Computed values

Within r2SCAN+rVV10, the reaction [C4H9S]* + NiCp2 → C5H5* + [C4H9S]Ni(C5H5) (NiCp2 = bis(cyclopentadienyl)nickel) at a full inhibitor layer of butanethiol (bound by BuSH → C4H9S* + ½ H2; 5.6 per nm²) on bare TiN(100) (1.78 nm² cell) (remark: not checked against measurements; from a constrained structure, not a true saddle; the reference layer relaxed to a lower form) is found to have an apparent barrier (transition state vs. separated reactants) of 4.94 eV and an activation energy Ea referenced to the adsorbed state of 5.34 eV. The reaction O-H* + HfCl4 → O-HfCl3* + HCl at a full inhibitor layer of CF3C2H4SH (bound by CF3C2H4SH + OH* → C3H4SF3* + H2O; 3.3 per nm²), less one molecule per cell, on amorphous HfO2 surface bearing 6.7 OH groups per nm² (slab cell with a surface area of 1.19 nm²) was studied in r2SCAN+rVV10 (remark: not checked against measurements; one patch of a glass that a learned potential made), where its apparent barrier (transition state vs. separated reactants) equals -0.69 eV, its activation energy Ea referenced to the adsorbed state equals 0.88 eV, its transition-state energy difference between the inhibited and uninhibited surfaces (inhibited − uninhibited, each at its best site) equals 0.95 eV, its ΔEr for forming the adsorbed products from the non-interacting reactants equals -0.82 eV and its reaction energy from the separated reactants to the separated products equals -0.49 eV. The reaction MoCl5 → MoCl4* + Cl* at a full inhibitor layer of FC6H4NH2 (bound by FC6H4NH2 → C6H5NF* + ½ H2; 2.7 per nm²), less one molecule per cell, on bare W(110) (1.48 nm² cell) was studied in optB88-vdW//r2SCAN+rVV10 (remark: not checked against measurements; the inhibitors move aside, over an unknown barrier), where its apparent barrier (transition state vs. separated reactants) equals -4.16 eV, its activation energy Ea referenced to the adsorbed state equals 0.23 eV, its transition-state energy difference between the inhibited and uninhibited surfaces (inhibited − uninhibited, each at its best site) equals 1.83 eV and its ΔEr for forming the adsorbed products from the non-interacting reactants equals -5.41 eV. Within RPBE//r2SCAN+rVV10, the reaction C12H28NSi* + H2 → SiMe2(nOct)(NMe2) + H* at a full inhibitor layer of (dimethylamino)dimethyl(octyl)silane (bound by SiMe2(nOct)(NMe2) → SiC12H28N* + ½ H2; 1.3 per nm²) on clean Cu(111) (slab cell with a surface area of 1.48 nm²) (remark: r2SCAN+rVV10 missed its lab check on layers' densities and losses; crowded by its periodic images) is found to have an apparent barrier (transition state vs. separated reactants) of 0.85 eV and a largest Ea from a path minimum of 0.93 eV.